Computed values

osmium monosilicide (Pm-3m), interstitial Si (Si_i); r2SCAN + transition-state theory with r2SCAN vibrations (remark: this method missed its lab check on diffusion in compounds; the barrier is too low for transition-state theory; uses lower magnetic states in which it wasn't relaxed); log10 of the defect's own diffusion coefficient in cm²/s at 300 °C: -3.8